Q: What does HISS give for a tungsten vacancy near the interface of amorphous HfO2 on monolayer WS2 (monolayer WS2 side of interface 2, 3.1 Å in, site with 6 S neighbours) (remark: one site in one model; shallow levels aren't counted; includes a wider rearrangement of the stack; the carrier is trapped on other atoms nearby)?
A: The stable charge state with the Fermi level at the VBM of monolayer WS2 is 3 e and the stable charge state with the Fermi level at the conduction band minimum of monolayer WS2 is -3 e.